First-principles data

At the GGA-PBEsol level, Ti2SiGe (P-6m2) (remark: doubtful) shows a mean density of states in a window of roughly ±0.2 eV centred on EF of 0.486 states/eV per atom. At the r2SCAN+rVV10 level, Ta2SiS2 (R-3m) shows a mean density of states in a window of roughly ±0.2 eV centred on EF of 0.314 states/eV per atom. At the PW91 level, HfFe2BaO6 (P4/mmm) shows a mean density of states in a window of roughly ±0.2 eV centred on EF of 0.472 states/eV per atom, a spin polarisation near the Fermi level of -57.50 % and a largest single-site spin moment (m_max) of 2.309 μ_B. According to r²SCAN, MoNb (Cmmm) has a mean density of states in a window of roughly ±0.2 eV centred on EF of 0.607 states/eV per atom and a ⟨vF⟩ of 7.804 10⁵ m/s. According to revPBE, Zn2Co2Ru2SiGe (P-4m2) (+4.5% [100]/[001] shear strain) (remark: doubtful) has a mean density of states in a window of roughly ±0.2 eV centred on EF of 0.383 states/eV per atom. At the GGA-PBEsol level, NbLi2Se2 (P-4m2) ((001) plane strained biaxially by +2.4%) shows a mean density of states in a window of roughly ±0.2 eV centred on EF of 0.776 states/eV per atom, a strain energy of 3.860 meV atom⁻¹ and a direction-averaged in-plane stress σip (positive for tension) of 1.407 GPa. According to r²SCAN, YAl2Si2 (P-3m1) has a mean density of states in a window of roughly ±0.2 eV centred on EF of 0.306 states/eV per atom. At the GGA-PBEsol level, Cu3Au-type Ni3Pt shows a mean density of states in a window of roughly ±0.2 eV centred on EF of 1.605 states/eV per atom, a ⟨vF⟩ of 2.584 10⁵ m/s, a spin polarisation near the Fermi level of -62.39 %, a G_VRH of 104.0 GPa, an isotropic Young's modulus in the Voigt–Reuss–Hill (VRH) scheme of 272.3 GPa and an elastic constant C11 of 323.6 GPa.